First-principles data

Compound  Functional  Remark  H_i migration barrier, [1-12] direction [eV]  H_i migration barrier, [1-1-1] direction [eV]
H diffusion along the Σ3 (110) twist grain boundary in bcc Mo  RPBE  the same calculation in r2SCAN missed its lab check  0.41  0.42